Simulation summary

HSE06 + spin-orbit coupling gives an InAs1−xSbx (x = 0.375)/InxGa1−xSb (x = 0.0625) heterostructure on a (001) GaSb substrate (remark: a layer has next to no gap) an electron barrier from the first layer into the second of 0.679 eV, a hole barrier from the first layer into the second of -0.201 eV, a calculated first layer's gap of 0.022 eV and a calculated second layer's gap of 0.499 eV.

r2SCAN+rVV10 with HSE06 band edges predicts that cubic LaNi2(111) on wolframite NiWO4(010) (remark: this method failed a lab check: a barrier's change between two metals on one substrate) has an electron barrier of 0.67 eV and a hole barrier of 3.21 eV.

r2SCAN+rVV10 gives hexagonal BN(0001) with a tetragonal Y2BiO2(103) overlayer (remark: this method failed a lab check: work of separation) a work of separation of 0.35 J/m².

r2SCAN meta-GGA predicts that the NbPt2/GaAs(110) metal-semiconductor junction has an interface energy of 1.13 J/m².

r2SCAN+rVV10 gives cubic RuAl(110) with a cubic LaAlO3(110) (distorted by relaxation) overlayer (remark: this method missed its lab check) a static permittivity of the film along the normal of 27.0.

r2SCAN with HSE06 band edges gives TaN on GaAs(001) (remark: this method failed a lab check: a barrier's change between two contacts on one III–V crystal; this method failed a lab check: a barrier's change between two nitrides or other such compounds on Si or Ge) an electron barrier of 0.80 eV and a hole barrier of 0.43 eV.

r2SCAN+rVV10 gives rhombohedral InSe(0001) with a cubic SrHg(111) overlayer (remark: this method failed a lab check: work of separation) a work of separation of 0.99 J/m².

r2SCAN with HSE06 band edges predicts that the Ta5Si3/AlSb(001) metal-semiconductor junction (remark: this method failed its lab check) has an electron barrier of 0.92 eV and a hole barrier of 0.65 eV.

HSE06 + spin-orbit coupling gives In0.125Al0.875As0.8125Sb0.1875/InP on InP(001) an electron barrier from the first layer into the second of -0.514 eV, a hole barrier from the first layer into the second of 0.271 eV, a calculated first layer's gap of 1.628 eV and a calculated second layer's gap of 1.384 eV.

r2SCAN+rVV10 with HSE06 band edges predicts that 1L-MoS2/NbC(100) (remark: this method failed a lab check: a barrier's change between two contacts, against spectra) has an electron barrier of 0.199 eV and a hole barrier of 1.878 eV.

r2SCAN meta-GGA predicts that a CdIr gate electrode on a-HfSiO4 (remark: a learned potential made the glass; this method failed a lab check: effective work function on HfO₂) has an effective work function of 4.208 eV.

r2SCAN+rVV10 gives Pmmn Cu3Al(001) on P63/mmc AgCoO2(0001) (remark: this method failed a lab check: work of separation) a work of separation of 2.45 J/m².